Calculations on orthorhombic SnTa$_{6}$Ti [Amm2] with r²SCAN yield a ρλ figure of merit along the worst transport axis of 16.1 ×10⁻¹⁶ Ω m² and a transport spin polarization P$_{t}$ of 2 %.